DFT results

oxygen vacancy near the a-ZrO2/a-Al2O3 interface, site in the amorphous Al2O3 film, 3.0 Å off interface 1, CN = 3 (Al) | HISS (remark: one site in one model; a metastable level in HSE06; the glass itself may hold the carrier; not converged with the cell's size; a lower structure may be missing; the same calculation in HSE06 missed its lab check) | ε(+2/+1) − E_VBM, a-ZrO2 5.46 eV
an O vacancy near the interface of amorphous ZrO2 on amorphous SiO2, 0.3 Å into the amorphous ZrO2 from interface 1, at a site bonded to 1 Si + 1 Zr | hybrid DFT (HSE06) (remark: one site in one model; a metastable level; this method missed its lab check) | ε(+1/0) − E_VBM, a-ZrO2 2.47 eV | trap level (+1/0) below E_C of a-ZrO2 2.59 eV | ε(+1/0) − E_VBM, a-SiO2 3.24 eV | trap level (+1/0) below E_C of a-SiO2 4.23 eV